DFT results

band alignment in G0W0 (on r²SCAN's bands) predicts that the (001) surface of Be2PbSiP4 (I-4, no. 82) (remark: about 0.4 eV more on a face of like energy) has an E_vac − E_VBM at the G0W0 level of 4.84 eV and a G0W0 electron affinity of the most stable surface of 4.04 eV.
band alignment in G0W0 (on r²SCAN's bands) gives the (100) surface of pyrite-type MgTe2 an E_vac − E_VBM at the G0W0 level of 6.12 eV and a G0W0 electron affinity of the most stable surface of 3.98 eV.
band alignment in G0W0 (on r²SCAN's bands) gives the (010) surface of strontium erbium oxide (SrEr2O4) (Pnma, no. 62) (atoms: as cut, against: water) (remark: 4f levels left out) an E_vac − E_VBM at the G0W0 level of 6.15 eV, an electron affinity from one-shot GW of -0.02 eV, a G0W0 driving force for photocatalytic hydrogen evolution at pH 7 of 4.05 eV, an E(O2/H2O) − E_VBM (G0W0, pH 7) of 0.89 eV and a G0W0 limiting driving force for water splitting at pH 7 of 0.89 eV.
band alignment in G0W0 (on r²SCAN's bands) predicts that the (10-10) surface of wurtzite LiCl (atoms: as cut) has an E_vac − E_VBM at the G0W0 level of 9.35 eV and an electron affinity from one-shot GW of -0.07 eV.
band alignment in G0W0 (on r²SCAN's bands) gives the (001) surface of barium scandium oxide (Ba3Sc2O6) (I4/mmm, no. 139) an E_vac − E_VBM at the G0W0 level of 5.21 eV and a G0W0 electron affinity of the most stable surface of 1.38 eV.
band alignment in G0W0 (on r²SCAN's bands) predicts that the (110) surface of potassium gallium telluride (KGaTe2) (I-42d, no. 122) (remark: about 0.5 eV more on a face of like energy) has an E_vac − E_VBM at the G0W0 level of 5.56 eV and a G0W0 electron affinity of the most stable surface of 3.04 eV.
band alignment in G0W0 (on r²SCAN's bands) predicts that the (001) surface of barium lutetium oxide (BaLu2O4) (Pnma, no. 62) (remark: about 1.8 eV less on a face of like energy) has an E_vac − E_VBM at the G0W0 level of 6.30 eV and a G0W0 electron affinity of the most stable surface of 0.92 eV.
band alignment in G0W0 (on r²SCAN's bands) gives the (11-20) surface of CuPt-ordered Ga2AsP (R3m) an E_vac − E_VBM at the G0W0 level of 5.87 eV, an electron affinity from one-shot GW of 3.77 eV, a G0W0 driving force for photocatalytic hydrogen evolution at pH 7 of 0.26 eV, an E(O2/H2O) − E_VBM (G0W0, pH 7) of 0.62 eV and a lower of the G0W0 driving forces for HER and OER on the most stable facet at pH 7 of 0.26 eV.